We ran r2SCAN meta-GGA on the (11-20) facet of ordered HgSe0.5Te0.5 (space group P3m1) (8.8 Å thin film) and found that its electron affinity χ is 4.27 eV.
We ran DFT (PBE) on the (0001) facet of corundum-type Ga2O3 (6.8 Å thin film) and found that its electron affinity χ is 4.18 eV. In the lab, Ga2O3 (C2/m) shows an electron affinity of 4 eV.
We ran HSE06 hybrid DFT on the (11-20) surface of ScAlN2 (space group P-6m2) (5.2 Å film) and found that its electron affinity χ is 2.18 eV.
When a two-dimensional crystal of tetragonal SnBaF4 (2 layers thick) is calculated with SCAN, the electron affinity χ is 2.14 eV.
When a (010)-oriented film of ZrO2 (t ≈ 10 Å, outermost O atoms replaced with S) is calculated with HSE06@PBE, the electron affinity χ is 4.01 eV.
When the (11-20) facet of YTlS2 (space group R-3m) (7.9 Å thin film) is calculated with HSE06@PBE, the electron affinity χ is 2.69 eV.
When the (11-20) facet of CuSrBaO2Br (space group R3m) (8.2 Å thin film) is calculated with DFT (PBE), the electron affinity χ is 1.63 eV.
When the (1 0 0) facet of Ga3P2As (space group I-4m2) (7.7 Å thin film) is calculated with DFT-LDA, the electron affinity χ is 4.39 eV.
When a (110)-oriented film of InSb (t ≈ 12 Å, outermost Sb atoms replaced with Bi) is calculated with PBE+D3(BJ), the electron affinity χ is 3.38 eV.
When a two-dimensional crystal of W3Se4S2 is calculated with DFT (PBE), the electron affinity χ is 3.63 eV.
We ran DFT (PBEsol) on the (10-10) surface of Cu2InAlO4 (space group P-3m1) (10.6 Å film) and found that its electron affinity χ is 4.50 eV.
We ran DFT-LDA on a two-dimensional crystal of Bi3SbTe4Se2 and found that its electron affinity χ is 4.77 eV.